DFT results

formula	case	theory	remark	migration energy for three-dimensional diffusion [eV]
corundum Al$_{2}$O$_{3}$	$\mathrm{Mn_{i}}$ migration, 3+ charge state, unpaired electrons: 2	RPA+ on HSE06's orbitals	If the spin changes on the way, to 4 unpaired electrons, the barrier in r2SCAN could be as low as 2.45 eV; In HSE06 the form with 4 unpaired electrons is 0.11 eV lower, and its own barrier is 2.27 eV; this method missed its lab check	4.15